Computed values

1. orthorhombic BaB2Se6 (Cmce, orthorhombic): r2SCAN, on the structure from r2SCAN+rVV10, of the electrons alone, at long wavelengths n (r²SCAN) 2.433, optical birefringence from the r2SCAN functional 0.168
2. ZnInAsTe (R3m): r2SCAN, on the structure from r2SCANh, of the electrons alone, at long wavelengths n (r²SCAN) 3.205, optical birefringence from the r2SCAN functional 0.042
3. orthorhombic barium dititanate (Pnma, orthorhombic): r2SCAN, on the structure from r2SCAN, of the electrons alone, at long wavelengths n (r²SCAN) 2.090, optical birefringence from the r2SCAN functional 0.035
4. orthorhombic GaCa3As3 (Pnma, orthorhombic): r2SCAN, on the structure from r2SCANh, of the electrons alone, at long wavelengths n (r²SCAN) 3.070, optical birefringence from the r2SCAN functional 0.191
5. orthorhombic tin tungstate (Pnna, orthorhombic): r2SCAN, on the structure from r2SCANh, of the electrons alone, at long wavelengths n (r²SCAN) 2.508, optical birefringence from the r2SCAN functional 0.246
6. tetragonal tribarium silicate (I4/mcm, tetragonal): r2SCAN, on the structure from r2SCAN0, of the electrons alone, at long wavelengths n (r²SCAN) 1.887, optical birefringence from the r2SCAN functional 0.012
7. Na3Bi2(BO3)3 (P21/c): r2SCAN, on the structure from r2SCANh, of the electrons alone, at long wavelengths n (r²SCAN) 1.840, optical birefringence from the r2SCAN functional 0.195
8. RbAgHfTe3 (P21/m): r2SCAN, on the structure from r2SCANh, of the electrons alone, at long wavelengths n (r²SCAN) 2.853, optical birefringence from the r2SCAN functional 0.995
9. tetragonal Sn2BeMgAs4 (I-4, tetragonal): r2SCAN, on the structure from B3LYP, of the electrons alone, at long wavelengths n (r²SCAN) 3.390, optical birefringence from the r2SCAN functional 0.004
10. tetragonal thallium monoselenide: r2SCAN, on the structure from HSEsol, of the electrons alone, at long wavelengths n (r²SCAN) 3.242, optical birefringence from the r2SCAN functional 0.295
11. hexagonal LaTeF (P63/mmc, hexagonal): r2SCAN, on the structure from r2SCAN, of the electrons alone, at long wavelengths n (r²SCAN) 2.664, optical birefringence from the r2SCAN functional 0.139
12. orthorhombic AlLaBaO4 (P212121, orthorhombic): r2SCAN, on the structure from HSE06, of the electrons alone, at long wavelengths n (r²SCAN) 1.960, optical birefringence from the r2SCAN functional 0.048
13. MgIn2SnSb4 (I-42m): r2SCAN, on the structure from HSEsol, of the electrons alone, at long wavelengths n (r²SCAN) 3.585, optical birefringence from the r2SCAN functional 0.056
14. orthorhombic CaTlCsO3 (Cmcm, orthorhombic): r2SCAN, on the structure from r2SCAN0, of the electrons alone, at long wavelengths n (r²SCAN) 1.992, optical birefringence from the r2SCAN functional 0.069
15. BaCaTi2O6 (Amm2): r2SCAN, on the structure from HSE06, of the electrons alone, at long wavelengths n (r²SCAN) 2.169, optical birefringence from the r2SCAN functional 0.146
16. NdCu3S3 (R-3): r2SCAN, on the structure from HSE06, of the electrons alone, at long wavelengths n (r²SCAN) 3.020, optical birefringence from the r2SCAN functional 0.224
17. tetragonal Al2ZnGeN4 (I-42m, tetragonal): r2SCAN, on the structure from HSE06, of the electrons alone, at long wavelengths n (r²SCAN) 2.202, optical birefringence from the r2SCAN functional 0.004
18. orthorhombic Mg4TeSe2S (Pmn21, orthorhombic): r2SCAN, on the structure from r2SCANh, of the electrons alone, at long wavelengths n (r²SCAN) 2.091, optical birefringence from the r2SCAN functional 0.032